DFT results

Within r2SCAN, an O atom (bonded to 3 Ga; 2.70 Å from the defect) at an O vacancy holding one H (charge +1; as H on metal; the missing O was bonded to 1 In, 2 Ga and 1 Zn; nearest metals Ga at 1.9 Å, Zn at 2.1 Å, In at 2.3 Å, Ga at 2.5 Å and Ga at 2.9 Å) in InGaZnO4 in the amorphous state (remark: such values missed their lab check; a learned potential made the glass) is found to have a ¹⁷O NMR quadrupolar coupling parameter C_Q of 5.49 MHz and a ηQ of 0.16.